Compound; Space group; System; Method; Formation energy [eV]
LaTlSe₂; R-3m, no. 166; neutral La vacancy (V_La), 28-atom cell, from the pure elements; DFT (r2SCAN); 8.62